First-principles data

At the revPBE level, β-Sn (space group I41/amd) shows a density of states N(E) averaged over approximately EF ± 0.2 eV of 0.468 states/eV per atom and an average Fermi velocity of 12.87 10⁵ m/s.